Simulation summary

## [MnBr(H$_{2}$O)$_{5}$]⁺(aq), high-spin octahedral, S = 5/2
B3LYP-D4/C-PCM with no outer waters results
largest harmonic vibrational wave number ν̃: 3833 1/cm

## tungstenite (tungsten disulfide) (P6$_{3}$/mmc), (C$_\text{S}$ + C$_\text{S}$) complex, 2H polytype, at the measured lattice, charge -1, D3h symmetry, local vibrational mode: the highest of 5, shared by the defect's C and C, 2-fold degenerate
r2SCAN results
wave number within the harmonic approximation: 724 1/cm
harmonic frequency from the reduced set of displacements used to compare functionals: 726 1/cm
harmonic wavenumber for ¹²C → ¹³C isotopic substitution at both C sites of the defect: 697 1/cm

## gaseous S2, name: disulfur
binary-encounter-Bethe (BEB) theory on G0W0 levels//ωB97X-D3(BJ) results
remark: not checked against measurements
Maxwellian electron-impact ionization rate coefficient at T$_{e}$ = 2 eV: 2.7e-16 m³/s
Maxwellian electron-impact ionization rate coefficient at T$_{e}$ = 3 eV: 2.1e-15 m³/s
Maxwellian electron-impact ionization rate coefficient at T$_{e}$ = 5 eV: 1.2e-14 m³/s
Maxwellian electron-impact ionization rate coefficient at T$_{e}$ = 10 eV: 5.9e-14 m³/s

## non-crystalline SiO$_{2}$ with Si-CH$_{3}$ groups at 4.1 per nm², one impact of a neutral 25 eV Ar atom, θ$_{i}$ = 0°, aim point 0.1 Å off the centre of the largest gap between the top atoms, impact parameters 1.83 Å to O (1.7 Å below the top) and 1.53 Å to O (2.5 Å below the top), T = 0 K, depth zero at the host's topmost atom and positive inward
r²SCAN molecular dynamics results
remark: the total energy wasn't well conserved; one trajectory, not a mean; a learned potential made the glass
instantaneous projectile kinetic energy (t = 1.2 fs): 25.03 eV
instantaneous projectile kinetic energy (t = 7.1 fs): 24.96 eV
instantaneous projectile kinetic energy (t = 13 fs): 24.65 eV
instantaneous projectile kinetic energy (t = 19 fs): 23.77 eV
instantaneous projectile kinetic energy (t = 25.2 fs): 21.77 eV
instantaneous projectile kinetic energy (t = 31.7 fs): 18.66 eV

## Ru(C6H6)(chd) adsorbed on Ru(10-15) precovered with 5.9 O per nm², 1.69 nm² cell, chd: 1,3-cyclohexadiene
RPBE//rev-vdW-DF2 results
remark: the same calculation in rev-vdW-DF2 missed its lab check on clean surfaces; the layer rearranges into a higher form than its reference, and a lower one may exist; an adsorbate's ring lies on the surface, and has nearly left its metal; the search may have missed a lower arrangement of the layer
E$_{ads}$ (negative if bound): -0.05 eV

## amorphous multicomponent oxide with In, Ga and Zn cations in a mole ratio of 2:1:3, Zn atom (bonded to 4 O; 3.71 Å from the defect) at interstitial H (charge -1; as H on metal; nearest metals Zn at 1.5 Å, Zn at 1.8 Å, Zn at 1.9 Å, Zn at 2.9 Å and Zn at 3.4 Å)
r2SCAN results
remark: not checked against measurements; a learned potential made the glass; usually not the lowest form at this charge; includes a lasting rearrangement of the glass; without the cell's charged background, about 0.2 eV higher per unit of positive charge; with the core hole its sign may differ
Zn 1s binding energy shift in the initial-state approximation, relative to the Zn mean in the pristine film: -0.24 eV
initial-state Zn 1s core-level binding energy shift relative to the same atom in the defect-free structure: 0.10 eV

## Sb-doped InGaZnO$_{4}$ (R3m, 6.25% of Ga sites, 7.7×10²⁰ cm⁻³), Ga and Zn in separate layers, periodic neutral dopants, undoped r2SCAN lattice, site symmetry 3m, no SOC
TASK on r²SCAN geometries results
remark: not checked against measurements; another form is close in energy, and other methods may prefer it; the conduction band edge is ill-defined
ΔE of the lowest split CBM level (doped minus undoped): -0.953 eV
spectral weight of the lowest level of the split conduction band edge: 43 %
ΔE of the second-lowest split CBM level (doped minus undoped): 0.471 eV
unfolded spectral weight of the second-lowest component of the split conduction band minimum: 56 %

## N$_{2}$ over fluorinated rutile TiO$_{2}$(110) bearing F at 5.2 nm⁻² in terminal and 5.2 nm⁻² in bridging sites, adsorbed without dissociation, 0.87/nm²
HSE06-D3//r²SCAN+rVV10 results
remark: not checked against measurements; depends on the slab's thickness; the surface is metastable, as it has a lower form
adsorption energy E$_{ads}$ (negative = exothermic): -0.14 eV

## homogeneous gas reaction in which RuCl2(CO)2 oxidatively adds SiH2Cl2 to afford Ru(SiH2Cl)Cl3(CO)2
PBE0-D3(BJ)//ωB97X-D3(BJ) (ωB97X-V for some structures) results
remark: the same calculation in ωB97M-V missed its lab check on activation energies; the saddle lies below the product; a lower saddle may exist
enthalpy barrier at 298 K with respect to the free reactants on the triplet potential energy surface: 145.2 kJ mol⁻¹

## 3C-silicon carbide, W$_\text{Si}$, net magnetization 0 μB (q = +2), 1 μB (q = +1)
r²SCAN + one-dimensional multiphonon theory with HSE06 coupling results
remark: from an extrapolated curve; other routes probably dominate; such values missed their lab check badly, and real capture can be far faster
direct non-radiative multiphonon capture cross-section for electrons at 300 K, defect initially in charge state +2: 1.1e-20 cm²

## bilayer of GaSe-type Ga2SeTe (Se-Ga-Ga-Te from the bottom) sliding from AbbA BccB to AbbA CaaC stacking, stacking sequence read from the bottom up, capital letters denote anions
LDA results
remark: not checked against measurements
peak interlayer shear stress (out of AbbA BccB stacking): 382 MPa

## the reaction NH3* → NH2* + H* on Mo(110) precovered with 6.2 I per nm², 1.12 nm² cell
rev-vdW-DF2 results
remark: not checked against measurements
surface reaction energy ΔE, each adsorbate in its own cell: -0.57 eV

## h-boron nitride, (V$_\text{B}$ + C$_\text{B}$) complex, at the measured lattice, charge 0, spin 1, about Cs symmetry, nucleus: N with 2 B at 1.39 to 1.41 Å, 2.73 Å from the atom with the most spin
DD-PBE0 on HSE06 geometries results
remark: not fully relaxed
a$_{iso}$(¹⁴N): 51.3 MHz
dipolar hyperfine coupling T of ¹⁴N (A∥ = A$_{iso}$ + 2T): 18.5 MHz
¹⁴N nuclear quadrupole coupling constant: 3.53 MHz
Voronoi atomic spin population ρ: 0.754 electrons

## the gas-phase dissociation W(CO)4(NCMe) → W(CO)4 + MeCN, NCMe: acetonitrile
PBE0-D3(BJ)//ωB97X-D3(BJ) results
remark: not checked against measurements
D_0: 1.69 eV

## amorphous In-Ga-Zn oxide (In:Ga:Zn = 3:1:2), O atom (neighbours Ga at 1.88 Å (which has 5 O), Zn at 2.07 Å (5 O), In at 2.08 Å (5 O), Zn at 2.27 Å (5 O); 3.16 Å from the defect) at an O vacancy (charge +2; the missing O was bonded to 3 In; nearest metals In at 2.5 Å, In at 2.6 Å, In at 3.0 Å, Zn at 3.2 Å and Zn at 3.4 Å)
r²SCAN with a full core hole results
remark: such values missed their lab check; a learned potential made the glass
E$_{onset}$(with defect) − E$_{onset}$(without defect) for the same atom's O K-edge absorption: -0.36 eV
O K-edge XANES centroid shift (same atom, with defect minus without): 0.61 eV

## monoclinic zirconia, (Ta$_\text{Zr}$ + Cl$_\text{O}$) complex, charge -1, spin 1/2, on the O site with 3 Zr at a mean 2.09 Å, about C1 symmetry, nucleus: Zr with 6 O at 2.03 to 2.26 Å and 1 Cl at 2.60 Å, 3.64 Å from the atom with the most spin
PBEsol on HSE06 geometries results
remark: hardly checked against measurements for such a metal; this charge is never the stable one; the isotropic part lacks core polarization
⁹¹Zr anisotropic hyperfine coupling constant b (A∥ = a + 2b): -0.89 MHz

## α-Al2O3 (R-3c), Hf on Al's site next to interstitial H, net spin 0 μB at charge 0 and 1 μB at charge -1
HSE06 results
remark: such values missed their lab check
structural relaxation energy of the q = 0 state from the atomic positions of the q = -1 state: 1.12 eV
Huang-Rhys parameter for charge state 0, from the relaxed geometry of charge state -1: 14
effective phonon energy ħΩ in charge state 0, along the 0/-1 configuration coordinate: 73 meV
structural relaxation energy of the q = -1 state from the atomic positions of the q = 0 state: 1.10 eV
Huang-Rhys parameter for charge state -1, from the relaxed geometry of charge state 0: 13
effective phonon energy ħΩ in charge state -1, along the 0/-1 configuration coordinate: 71 meV

## amorphous In-Ga oxide (In:Ga = 1:2), In atom (bonded to 5 O; 3.76 Å from the defect) at an O vacancy holding one H (charge -1; as H on metal; the missing O was bonded to 3 In and 1 Ga; nearest metals Ga at 1.8 Å, In at 2.2 Å, In at 2.4 Å, In at 2.7 Å and Ga at 2.8 Å)
r2SCAN results
remark: not checked against measurements; a learned potential made the glass; metals trap two of the electrons, and in HSE06 such forms are almost never as stable as charge +1; includes a lasting rearrangement of the glass; without the cell's charged background, about 0.2 eV higher per unit of positive charge; with the core hole its sign may differ
In 1s binding energy shift in the initial-state approximation, relative to the In mean in the pristine film: 0.30 eV
initial-state In 1s core-level binding energy shift relative to the same atom in the defect-free structure: 0.15 eV

## Al2O3 on cation-terminated In0.5Ga0.5As(001), O atom (bonded to 2 Al at 1.71 to 2.11 Å and 1 Ga at 1.85 Å; 1.5 Å from the defect's centre; 0.9 Å into the amorphous Al2O3 from the interface) at an O vacancy (charge +2; at the interface) in a stack
HSE06 ΔSCF results
remark: atoms' shifts narrowly missed their lab check; one small model of the interface; the alloy is an ordered stand-in
O 1s chemical shift from the average binding energy in the bulk-like region of the amorphous Al$_{2}$O$_{3}$ in the absence of the defect: -0.49 eV

## amorphous HfO$_{2}$ surface with an F coverage of 6.7 nm⁻², etch step *HfF4 + HF(g) → *HfF4-F + H (on 1 O), where F is shared with Hf (HF splitting its H-F bond), bonded neighbors of one Hf in the initial state: O (1.96, 2.03, 2.03 Å), F (2.16, 2.18, 2.25, 2.43 Å), lateral cell area 1.19 nm²
HSE06-D3(BJ)//r²SCAN+rVV10 results
remark: not checked against measurements; one patch of a glass that a learned potential made; one site of one small amorphous model; other bonds change too; the product isn't quite the equation's; the surface is metastable, as it has a lower form
ΔE from the separated reactants to the product: -0.78 eV

## HCl-modified α-MoO$_{3}$(010) (5.4 molecules/nm² adsorbed on the bare surface), cell area 1.29 nm²
r²SCAN+rVV10 results
remark: a rebuilt layer, which a real surface needn't reach; the slab may be too thin
HOMO level of the slab's upper half relative to vacuum: -8.46 eV
E$_{LUMO}$ − E$_{vac}$ for the upper half of the slab: -6.47 eV

## rhodium (Fm$\bar{3}$m), atomic H_ads on the (111) face, H adsorbed in a threefold fcc hollow at the close-packed B step (triangular microfacet), coordinated to 2 edge and 1 terrace Rh, one adsorbate every 8.0 Å along the step, unreconstructed stepped (332) with 12.3 Å wide terraces
RPBE on rescaled PBEsol geometries results
remark: not checked against measurements
ΔE vs. lowest-energy terrace site: -0.03 eV

## galena (lead sulfide) (Fm$\bar{3}$m), Sr$_\text{Pb}$, optimal growth conditions for doping, Sr at -3.68 eV and Pb at 0 eV on a chemical-potential scale where the pure elements are 0
r²SCAN+rVV10 with HSE06 band edges results
remark: not checked against measurements
formation energy (charge 0, Fermi level at VBM): 0.11 eV
defect formation energy at mid-gap: 0.11 eV

## zirconium nitride (Fm$\bar{3}$m), stretched along [100] with all other stress components relaxed to a constant 8 GPa hydrostatic pressure, stress and strain in excess of their hydrostatic values
r2SCAN results
remark: past the first instability in r2SCAN
volumetric strain at a tensile strain of 10%: 6.9 %
volumetric strain at a tensile strain of 12.5%: 8.6 %
volumetric strain at a tensile strain of 13.4%: 9.3 %
volumetric strain at a tensile strain of 15%: 10.3 %
volumetric strain at a tensile strain of 17.5%: 12.0 %